Computed values

Q: What does DFT (r2SCAN) give for the As_Si substitutional defect at the coincidence-site-lattice interface of Si-terminated CoSi2(111) and Ti(0001) (one impurity atom per 0.86 nm², near-coincidence match of 7:12 surface cells, in-plane rotation 10.9°, misfit accommodated by straining the titanium -2.2% and -2.2%) (remark: this method missed its lab check; an idealized interface, with no sites tried inside the Ti; the partner has distorted; the fracture surfaces are metastable; the host has moments that may be an artifact; the interface was relaxed in a higher electronic state; the conductor would break within itself first)?
A: The solute-induced change in the work of separation per solute atom in the Rice-Wang model, solute on the Ti side after fracture (negative = embrittling) is -1.06 eV and the change in ideal work of separation per area, solute remaining on the Ti surface is -0.20 J/m².

Task: estimate the RPBE result for Co solute atom at the [1-10]-axis Σ3 symmetric tilt CSL boundary on the (111) plane of bcc W (1 solute atom per 0.70 nm²) (remark: only its sign in r2SCAN was checked against measurements).
Answer: Rice-Wang ΔW_sep per solute, no solute migration to a better surface site after cleavage (< 0 embrittling) 0.34 eV

Task: estimate the DFT (r2SCAN) result for substitutional W at the Ir site of the Σ5 (310)[001] symmetric tilt grain boundary in CsCl-type IrAl (1 solute atom per 0.85 nm²) (remark: not checked against measurements).
Answer: Rice-Wang ΔW_sep per solute, no solute migration to a better surface site after cleavage (< 0 embrittling) 1.37 eV, solute-induced change in work of separation, without solute migration to a more stable surface site 0.26 J/m² and as-cleaved fracture-surface segregation energy relative to substitutional solute in bulk IrAl (negative = attractive) 0.83 eV

Task: estimate the DFT (PBEsol) result for Mn at the Σ9 (221)[1-10] symmetric tilt grain boundary in fcc Rh (one solute atom per 0.87 nm²) (remark: only its sign in r2SCAN was checked against measurements).
Answer: Rice-Wang strengthening energy per solute atom (positive = strengthening, negative = embrittling), solute in its most stable site on either fracture surface -0.10 eV

Q: What does RPBE give for C at the Σ13 (431)[-111] symmetric tilt grain boundary in bcc Mo (1 solute atom per 1.01 nm²) (remark: only its sign in r2SCAN was checked against measurements)?
A: The Rice-Wang strengthening energy per solute atom (positive = strengthening, negative = embrittling), solute in its most stable site on either fracture surface is 0.12 eV.

Task: estimate the RPBE result for Cl substituting for Si at the (131) twin boundary in C54 TiSi2 (one solute atom per 0.73 nm², with a the shortest axis and c the longest) (remark: not checked against measurements).
Answer: Rice-Wang ΔW_sep per solute, no solute migration to a better surface site after cleavage (< 0 embrittling) -2.91 eV

Q: What does DFT (PBEsol) give for interstitial F at a Σ9 (221)[1-10] symmetric tilt grain boundary in CsCl-prototype NiAl (1 solute atom per 0.74 nm²) (remark: not checked against measurements; the cut leaves faces that lie above the crystal's plain ones)?
A: The Rice-Wang strengthening energy per solute atom (positive = strengthening, negative = embrittling), solute in its most stable site on either fracture surface is -2.31 eV.

Q: What does DFT (PBEsol) give for interstitial C at the Σ3 (112)[1-10] symmetric tilt grain boundary in fluorite CoSi2 (1 solute atom per 1.04 nm²) (remark: not checked against measurements; the fracture surfaces are metastable)?
A: The Rice-Wang strengthening energy per solute atom (positive = strengthening, negative = embrittling), solute in its most stable site on either fracture surface is -0.98 eV.

Q: What does DFT (r2SCAN) give for interstitial B at the Σ3 (112)[1-10] symmetric tilt grain boundary in L12 Al3Sc (1 solute atom per 1.64 nm²) (remark: not checked against measurements; the host has moments that may be an artifact; the cut leaves faces that lie above the crystal's plain ones)?
A: The Rice-Wang ΔW_sep per solute, no solute migration to a better surface site after cleavage (< 0 embrittling) is 0.24 eV, the solute-induced change in work of separation, without solute migration to a more stable surface site is 0.02 J/m² and the free-surface segregation energy from an interstitial site in bulk Al3Sc (negative if bound), solute left where the cleavage finds it is -0.97 eV.

Q: What does DFT (PBEsol) give for Co at the (11-22)[1-100] symmetric tilt grain boundary in hcp Ru (one solute atom per 0.95 nm²) (remark: only its sign in r2SCAN was checked against measurements)?
A: The Rice-Wang strengthening energy per solute atom (positive = strengthening, negative = embrittling), solute in its most stable site on either fracture surface is -0.28 eV.

Task: estimate the DFT (PBEsol) result for interfacial Cr in the Cu(111)/Si3N4(0001) coincidence interface (beta polymorph of Si3N4) (areal solute density 1/0.50 nm⁻², commensurate 9:1 surface cells, θ = 0°, ε(Si3N4) = -0.3%, -0.3%) (remark: the same calculation in r2SCAN missed its lab check; an idealized interface, with no sites tried inside the Si3N4; the conductor would break within itself first; the fracture surfaces are metastable).
Answer: solute-induced change in the work of separation per solute atom in the Rice-Wang model, solute on the Cu side after fracture (negative = embrittling) 0.66 eV

Q: What does RPBE give for O_i at the (011) twin boundary in MnP-type NiSi (1 solute atom per 0.66 nm²) (remark: not checked against measurements)?
A: The Rice-Wang strengthening energy per solute atom (positive = strengthening, negative = embrittling), solute in its most stable site on either fracture surface is -2.63 eV.